Simulation summary

Task: estimate the MACE-MPA-0 (machine-learned potential) result for TaScBa2O6 in Amm2.
Answer: mean atomic volume 14.6 Å3/atom

Task: estimate the WC result for AuGaAl in F-43m (+1.5% biaxial strain in the (001) plane).
Answer: mean atomic volume 18.8 Å3/atom

Task: estimate the rSCAN result for Hf2TiNbN4 in Pmn21 (+1% biaxial strain in the (001) plane).
Answer: mean atomic volume 11.0 Å3/atom

Q: What does SevenNet-l3i5+D3(BJ) (machine-learned potential) give for ordered In0.5Ga0.5S in P-6m2 (under uniaxial strain of -1.5% in the [0001] direction)?
A: The mean atomic volume is 23.8 Å3/atom.

Task: estimate the MACE-MPA-0 (machine-learned potential) result for Co4VSi10 in I4/mmm.
Answer: mean atomic volume 13.5 Å3/atom

Q: What does PBEsol give for BiK3Cl6 in Fm-3m?
A: The mean atomic volume is 34.9 Å3/atom.

Q: What does PBE give for Co2MoTi3 in Fmm2 (under uniaxial strain of +3% in the [100] direction)?
A: The mean atomic volume is 14.6 Å3/atom.

Q: What does PBE give for Ge5Si in P3m1 (+0.75% biaxial strain in the (11-20) plane)?
A: The mean atomic volume is 23.6 Å3/atom.